First-principles data

crystal & case & method & remark & isotropic ¹⁷O hyperfine constant a$_{iso}$ [MHz] & ¹⁷O HFC tensor principal value of least magnitude [MHz] & intermediate-magnitude principal value of the ¹⁷O hyperfine tensor [MHz] & ¹⁷O hyperfine coupling A$_{zz}$ (largest-magnitude principal value) [MHz] \\
\hline
a-Ga-Zn-O (cation ratio Ga:Zn = 1:1) & O atom (neighbours Ga at 1.84 Å (which has 4 O), Zn at 1.98 Å (4 O), Zn at 2.02 Å (3 O), Zn at 2.08 Å (5 O); 3.36 Å from the defect) at an O vacancy holding one H (charge 0; as H on metal; the missing O was bonded to 1 Ga and 3 Zn; nearest metals Zn at 1.8 Å, Ga at 1.9 Å, Zn at 1.9 Å, Zn at 2.0 Å and Zn at 3.7 Å) & LAK on r²SCAN geometries & not checked against measurements; a learned potential made the glass; it may ionize in a larger cell; this form is never the stable one in HSE06 & -51.3 & -43.8 & -44.3 & -65.7 \\
a-In-Ga-O (cation ratio In:Ga = 1:1) & O atom (neighbours Ga at 1.92 Å (which has 5 O), Ga at 1.99 Å (6 O), Ga at 2.11 Å (5 O), In at 2.30 Å (4 O); 3.49 Å from the defect) at an O vacancy holding one H (charge 0; as H on metal; the missing O was bonded to 1 In and 2 Ga; nearest metals Ga at 2.0 Å, Ga at 2.3 Å, In at 2.4 Å, In at 2.7 Å and In at 3.5 Å) & r2SCAN & not checked against measurements; a learned potential made the glass; this form is never the stable one in HSE06 & -44.7 & -31.9 & -32.0 & -70.4 \\
a-In-Ga-O (cation ratio In:Ga = 1:5) & O atom (neighbours Ga at 1.79 Å (which has 3 O), Ga at 2.07 Å (5 O), In at 2.13 Å (4 O); 2.61 Å from the defect) at an O vacancy with one H 3.9 Å away (charge 0; as H on metal; the missing O was bonded to 1 In and 2 Ga; the metals nearest to the vacant site are Ga at 1.8 Å, In at 1.8 Å, Ga at 2.3 Å, In at 3.3 Å and Ga at 3.5 Å) & HSE06 on r²SCAN geometries & not checked against measurements; a learned potential made the glass; this form is never the stable one in HSE06 & -16.5 & -4.1 & -4.6 & -40.9 \\
a-In-Zn-O (cation ratio In:Zn = 5:1) & O atom (neighbours In at 2.06 Å (which has 4 O), In at 2.12 Å (5 O), In at 2.15 Å (6 O); 2.56 Å from the defect) at an O vacancy with one H 2.3 Å away (charge 0; as H on metal; the missing O was bonded to 3 In; the metals nearest to the vacant site are In at 1.9 Å, In at 2.1 Å, In at 2.2 Å, In at 2.9 Å and In at 3.3 Å) & HSE06 on r²SCAN geometries & not checked against measurements; a learned potential made the glass; it may ionize in a larger cell; this form is never the stable one in HSE06 & -70.0 & -54.0 & -54.0 & -103 \\